[GGA-PBEsol] CsPbBr2Cl (space group P4/mmm) (remark: doubtful: the cell and its end members may not have kept one structure): formation energy referenced to the Pm-3m phases of CsPbBr3 and CsPbCl3 = 1.110 meV atom⁻¹